Calculated properties

In7AlP8 [Amm2]
functional: r2SCAN+D3(BJ)
atomic volume: 25 A^3/atom

orthorhombic CrAsSiO [Pmma]
functional: DFT (PBEsol)
atomic volume: 13 A^3/atom

monoclinic RbKTe5 [Cm]
functional: N12
atomic volume: 39 A^3/atom

monoclinic ordered Hg0.4Cd0.6Se0.6Te0.4 [Cm]
functional: DFT (PBEsol)
atomic volume: 31 A^3/atom

monoclinic ordered GaSb0.5As0.5 [Cm]
functional: DFT (PBEsol)
atomic volume: 26 A^3/atom

cubic Cu6SnTeS8 [F-43m]
functional: r2SCAN meta-GGA
atomic volume: 19 A^3/atom

tetragonal Cr4Ru [I4/m]
functional: r2SCAN meta-GGA
atomic volume: 12 A^3/atom

monoclinic Zr2Ti2Ge3 [C2/m]
functional: DFT (PBEsol)
atomic volume: 19 A^3/atom